First-principles data

compound, system, theory, remark, result
amorphous InGaZnO4 of low density (5.53 g/cm³), "O atom (bonded to 1 Ga and 2 Zn; 3.11 Å from the defect) at interstitial H (charge -1; as H on metal; nearest metals Zn at 1.6 Å, Zn at 1.7 Å, In at 2.3 Å, Ga at 3.3 Å and Zn at 3.5 Å)", r2SCAN, "not checked against measurements; a learned potential made the glass; usually not the lowest form at this charge; without the cell's charged background, about 0.2 eV higher per unit of positive charge; with the core hole its sign may differ", initial-state O 1s binding-energy shift (relative to its element's mean in the defect-free film) -0.07 eV; initial-state O 1s binding-energy shift (relative to the same atom without the defect) -0.42 eV
non-crystalline Ga2O3, "O atom (bonded to 3 Ga; 2.65 Å from the defect) (the highest in shift of 3 such) at an O vacancy holding two H (charge +2; as one H on metal and a hydroxyl; the missing O was bonded to 3 Ga; nearest metals Ga at 1.8 Å, Ga at 1.9 Å, Ga at 2.4 Å, Ga at 3.1 Å and Ga at 3.5 Å)", r2SCAN, "not checked against measurements; a learned potential made the glass; without the cell's charged background, about 0.2 eV higher per unit of positive charge; with the core hole its sign may differ", initial-state O 1s binding-energy shift (relative to its element's mean in the defect-free film) 0.80 eV; initial-state O 1s binding-energy shift (relative to the same atom without the defect) 0.45 eV
amorphous ternary oxide containing indium and zinc in a mole ratio of 1 to 3, "O atom (bonded to 3 Zn; 2.87 Å from the defect) at an O vacancy (charge +2; the missing O was bonded to 4 Zn; nearest metals Zn at 2.4 Å, Zn at 2.5 Å, Zn at 2.6 Å, Zn at 2.6 Å and Zn at 3.3 Å)", r2SCAN, "not checked against measurements; a learned potential made the glass; includes a lasting rearrangement of the glass; without the cell's charged background, about 0.2 eV higher per unit of positive charge; with the core hole its sign may differ", initial-state O 1s binding-energy shift (relative to its element's mean in the defect-free film) -0.86 eV; initial-state O 1s binding-energy shift (relative to the same atom without the defect) -0.36 eV
amorphous phase of In-Ga-Zn-O with 3:1:2 cation stoichiometry, "O atom (bonded to 2 In, 1 Ga and 1 Zn; to 1 In, 1 Ga and 1 Zn without the defect; 3.07 Å from the defect) at an O vacancy (charge +2; the missing O was bonded to 2 In and 1 Ga; nearest metals In at 2.2 Å, In at 2.5 Å, Ga at 3.0 Å, Ga at 3.1 Å and In at 3.3 Å)", r2SCAN, "not checked against measurements; a learned potential made the glass; includes a lasting rearrangement of the glass; without the cell's charged background, about 0.2 eV higher per unit of positive charge; with the core hole its sign may differ", initial-state O 1s binding-energy shift (relative to its element's mean in the defect-free film) 0.07 eV; initial-state O 1s binding-energy shift (relative to the same atom without the defect) 0.32 eV
amorphous phase of In-Ga-Zn-O with 1:1:4 cation stoichiometry, "O atom (bonded to 1 Ga and 2 Zn; 2.73 Å from the defect) at interstitial H (charge +1; as a hydroxyl; nearest metals Zn at 2.3 Å, Zn at 2.4 Å, Zn at 2.4 Å, Zn at 2.6 Å and Zn at 2.7 Å)", r2SCAN, "not checked against measurements; a learned potential made the glass; includes a lasting rearrangement of the glass; without the cell's charged background, about 0.2 eV higher per unit of positive charge; with the core hole its sign may differ", initial-state O 1s binding-energy shift (relative to its element's mean in the defect-free film) -0.07 eV; initial-state O 1s binding-energy shift (relative to the same atom without the defect) 0.07 eV
amorphous Ga-Zn oxide (Ga:Zn = 1:1), interstitial H (charge +1), r2SCAN, "not checked against measurements; a learned potential made the glass; without the cell's charged background, about 0.2 eV higher per unit of positive charge; with the core hole its sign may differ; some sites include a lasting rearrangement of the glass", "initial-state O 1s binding-energy shift (averaged over the O other than a hydroxyl's within 4 Å of the defect, relative to the same atoms without it, mean over 7 sites) 0.13 eV; initial-state O 1s binding-energy shift (averaged over the O other than a hydroxyl's within 4 Å of the defect, relative to the same atoms without it, lowest of 7 sites) 0.03 eV; initial-state O 1s binding-energy shift (averaged over the O other than a hydroxyl's within 4 Å of the defect, relative to the same atoms without it, highest of 7 sites) 0.25 eV"
amorphous phase of In-Ga-Zn-O with 2:2:1 cation stoichiometry, "O atom (bonded to 1 In and 2 Ga; 2.66 Å from the defect) at interstitial H (charge +1; as a hydroxyl; nearest metals In at 2.3 Å, Ga at 2.6 Å, In at 2.6 Å, In at 2.7 Å and Ga at 2.9 Å)", r2SCAN, "not checked against measurements; a learned potential made the glass; without the cell's charged background, about 0.2 eV higher per unit of positive charge; with the core hole its sign may differ", initial-state O 1s binding-energy shift (relative to its element's mean in the defect-free film) 0.01 eV; initial-state O 1s binding-energy shift (relative to the same atom without the defect) -0.13 eV
amorphous ternary oxide containing gallium and zinc in a mole ratio of 2 to 1, "O atom (bonded to 1 Ga and 2 Zn; 3.38 Å from the defect) at an O vacancy (charge +2; the missing O was bonded to 2 Ga and 1 Zn; nearest metals Zn at 2.6 Å, Ga at 2.9 Å, Ga at 3.0 Å, Ga at 3.1 Å and Ga at 3.2 Å)", r2SCAN, "not checked against measurements; a learned potential made the glass; without the cell's charged background, about 0.2 eV higher per unit of positive charge; with the core hole its sign may differ", initial-state O 1s binding-energy shift (relative to its element's mean in the defect-free film) -0.27 eV; initial-state O 1s binding-energy shift (relative to the same atom without the defect) 0.24 eV
amorphous phase of In-Ga-Zn-O with 4:1:1 cation stoichiometry, "O atom (bonded to 3 In and 1 Ga; 3.62 Å from the defect) at interstitial H (charge +1; as a hydroxyl; nearest metals In at 2.7 Å, Ga at 2.7 Å, In at 2.7 Å, In at 2.8 Å and In at 2.9 Å)", r2SCAN, "not checked against measurements; a learned potential made the glass; without the cell's charged background, about 0.2 eV higher per unit of positive charge; with the core hole its sign may differ", initial-state O 1s binding-energy shift (relative to its element's mean in the defect-free film) 1.07 eV; initial-state O 1s binding-energy shift (relative to the same atom without the defect) 0.32 eV
amorphous phase of In-Ga-Zn-O with 5:1:6 cation stoichiometry, "O atom (bonded to 1 In and 3 Zn; 3.26 Å from the defect) at an O vacancy (charge 0; the missing O was bonded to 1 In and 3 Zn; nearest metals In at 1.5 Å, Zn at 1.5 Å, Zn at 2.4 Å, Zn at 2.9 Å and In at 3.5 Å)", r2SCAN, not checked against measurements; a learned potential made the glass; it may ionize in a larger cell; with the core hole its sign may differ, initial-state O 1s binding-energy shift (relative to its element's mean in the defect-free film) 0.34 eV; initial-state O 1s binding-energy shift (relative to the same atom without the defect) 0.02 eV
amorphous ternary oxide containing indium and gallium in a mole ratio of 2 to 1, "O atom (bonded to 4 In; 3.77 Å from the defect) at an O vacancy (charge +2; the missing O was bonded to 2 In and 1 Ga; nearest metals Ga at 1.8 Å, In at 2.5 Å, In at 2.6 Å, In at 2.9 Å and In at 3.4 Å)", r2SCAN, "not checked against measurements; a learned potential made the glass; includes a lasting rearrangement of the glass; without the cell's charged background, about 0.2 eV higher per unit of positive charge; with the core hole its sign may differ", initial-state O 1s binding-energy shift (relative to its element's mean in the defect-free film) -0.04 eV; initial-state O 1s binding-energy shift (relative to the same atom without the defect) 0.00 eV